DFT results

According to r²SCAN, Bi at the Σ5 (001) twist grain boundary in fcc Cu (substituting on the most open Cu site, one solute atom per 0.64 nm²) (remark: this method missed its lab check) has a segregation energy from a substitutional site in bulk Cu (negative if bound) of -1.09 eV.